Crystal; Case; Functional; Remark; ¹⁷O quadrupolar coupling constant C_Q [MHz]; EFG asymmetry parameter η
low-density amorphous InGaZnO4 (5.24 g/cm³); "O atom (bonded to 1 In, 1 Ga and 1 Zn; 3.02 Å from the defect) at interstitial H (charge +1; as a hydroxyl; nearest metals In at 2.6 Å, In at 2.7 Å, Ga at 3.0 Å, Ga at 3.1 Å and Zn at 3.1 Å)"; r²SCAN; "such values missed their lab check; a learned potential made the glass"; 5.25; 0.53